Simulation summary

Compound	Symmetry	System	Method	Remark	Result
α-aluminum oxide	R-3c	C_{Al}-N_{O} associate, charge +1, spin 1/2, about C1 symmetry, nucleus: Al with 5 O at 1.76 to 2.06 Å and 1 N at 2.13 Å, 2.13 Å from the atom with the most spin	DFT-HSE06	this charge is never the stable one; the isotropic part lacks core polarization	isotropic ²⁷Al hyperfine coupling a -10.6 MHz; axial ²⁷Al hyperfine coupling b (A∥ = a + 2b) 0.56 MHz
gas-phase DEA reaction VOBr2 + e⁻ → VBr2⁻ + O	-	-	ωB97M-V//ωB97X-D3(BJ)	not checked against measurements; unsure, as CCSD(T) disagrees	thermochemical threshold energy at 0 K 3.66 eV
cubic diamond (carbon)	-	Al_{i} defect, charge -1	DFT-HSE06	from a small supercell, whose images affect the defect strongly	on-site force constant of Al (softest direction) 26.0 eV/Å²; on-site force constant of Al (intermediate direction) 36.7 eV/Å²; on-site force constant of Al (stiffest direction) 43.3 eV/Å²
silicon (100)-(2×1) surface, dimer dangling bonds each saturated by one H	-	reaction Si-H* + AlCl3 → Si-AlCl2* + HCl (ligand exchange on a hydrogen-ended surface), 1.18 nm² cell	ωB97M-V//r2SCAN+rVV10 with a CCSD(T) cluster correction	not checked against measurements	activation barrier (from the adsorbed state) 1.72 eV; transition-state energy (relative to the separated reactants) 0.97 eV; reverse barrier (from the adsorbed products) 0.50 eV; overall barrier (largest rise from any state to a later one, desorption included) 1.72 eV
polar orthorhombic (Pca21) ZrO2 with Gd on 6.25% of the cation sites and compensating vacancies on 1.56% of the O sites	-	(001) film at +2% biaxial strain, one quasi-random Zr30Gd2O63 cell, lowest unconstrained path found for polarization reversal in 32 formula units	DFT-r2SCAN	not checked against measurements; the path passes a structure below both polar states	switching barrier 7.2 meV per formula unit
dissociation of CoOF into CoO and F in the gas phase	-	-	r2SCAN-D4//ωB97X-D3(BJ)	not checked against measurements	bond dissociation energy at 0 K 5.20 eV
gas-phase abstraction Ir(MeCp)(chd) + H → Ir(cyclo[CH2CHCHCHCHCH])(MeCp) + H2	-	chd: 1,3-cyclohexadiene	ωB97M-V//ωB97X-D3(BJ)	this method missed its lab check on activation energies	activation enthalpy at 298 K (from separated reactants, doublet path) 15.6 kJ/mol
unsupported ultrathin film of rutile-phase TiO2 (P42/mnm) consisting of 3 cation planes parallel to (100)	-	bare	one-shot HSE06 on r2SCAN+rVV10 orbitals and geometries	not checked against measurements; one-shot gaps come out too wide in this compound; the k-mesh can miss a band edge	electron affinity (from the bulk band edge, mean of both faces) 4.67 eV
amorphous InGaZnO_x (In/Ga/Zn molar ratio 3/1/2)	-	O atom (bonded to 2 Ga and 2 Zn at 1.86 to 2.08 Å), defect-free, quenched sample 2	LAK on r2SCAN geometries	such values missed their lab check; a learned potential made the glass	quadrupole coupling C_Q of ¹⁷O -3.19 MHz
chlorinated m-HfO2(-111), Cl areal density 9.2 × 10¹⁴ cm⁻²	-	ligand transfer Cl* + Hacac → acac* + HCl, which hands acac to a top Hf atom (originally bonded to 4 O and 3 Cl), 1.31 nm² cell	r2SCAN+rVV10	this method missed its lab check on barriers; a higher saddle may lie on the way; a lower path may exist; includes the strain of a crowded layer	activation barrier (from the adsorbed state) 1.36 eV; transition-state energy (relative to the separated reactants) 0.80 eV; overall barrier (largest rise from any state to a later one, desorption included) 1.36 eV
the reaction [Al(N(CH3)2)3]2(g) + Cu(P(CH3)3)Cp(g) → CuAl(s) + AlCp(g) + P(CH3)3(g) + 6 CH3NCH2(g) + 3 H2(g)	-	-	r2SCAN+rVV10//rev-vdW-DF2	this method missed its lab check, putting depositions too far uphill	electronic reaction energy 11.81 eV; reaction free energy with each gas at 1 bar (200 °C) 3.99 eV; reaction free energy with each gas at 1 bar (300 °C) 2.61 eV; reaction free energy with each gas at 1 bar (400 °C) 1.24 eV
gas-phase reaction Mg(NMe2)2 → MgH(NMe2) + MeN=CH2	-	-	PBE0-D3(BJ)	not checked against measurements	reaction enthalpy at 298 K 139.9 kJ/mol; reaction entropy at 298 K and 1 bar 167 J/(mol K)
the reaction CHCHCHCHCHO* + O* → CHCCHCHCHO* + OH* on Mo(110)	-	-	rev-vdW-DF2	-	C-H distance in the transition state (breaking bond) 1.57 Å; H-O distance in the transition state (forming bond) 1.26 Å; magnitude of the transition state's imaginary frequency (rigid slab) 1529 cm-1; net Bader charge on the adsorbate in the transition state -3.15 e; zero-point correction to the forward barrier -0.21 eV
gas-phase ion-pair formation e⁻ + Hf(EtCp)(NMe2)2 → Hf(NMe2)2⁺ + EtCp⁻ + e⁻	-	-	r2SCAN-D4//ωB97X-D3(BJ)	not checked against measurements	thermochemical threshold energy at 0 K 8.22 eV
RuO2(110)-supported Co_5 cluster (bare support)	-	lowest form found, unreacted with the surface	DFT-PBEsol	the same calculation in r2SCAN+rVV10 missed its lab check; the slab's magnetism may be an artefact	binding energy per atom against isolated adatoms (positive if bound) 0.73 eV; energy to detach one atom as an isolated adatom 1.02 eV; energy per atom relative to the bulk metal 1.06 eV; binding energy per atom against free atoms (positive if bound) 4.76 eV
Hf(OMe)4 adsorbed on bare β-Mo2N(001)	-	coverage 0.69 per nm², intact	vdW-DF2	the same calculation in r2SCAN+rVV10 missed its lab check; counts from the monomer, though the vapour can be largely dimers; the surface is metastable, as it has a lower form	adsorption energy (negative if bound) -2.83 eV